First-principles data

At the PET-OMat-S+D3(BJ) (machine-learned potential) level, monoclinic HfS$_2$Se$_2$Sn (Pm) shows a Hill-averaged shear modulus G$_H$ of 17.72 GPa, a Young's modulus (Voigt–Reuss–Hill average) of 45.08 GPa and a polycrystalline Poisson's ratio ν (Hill average) of 0.272.
According to MACE-MPA-0 (machine-learned potential), orthorhombic GeHfNiSi (Pmn2$_1$) has a Hill-averaged shear modulus G$_H$ of 24.28 GPa and a Young's modulus (Voigt–Reuss–Hill average) of 67.26 GPa.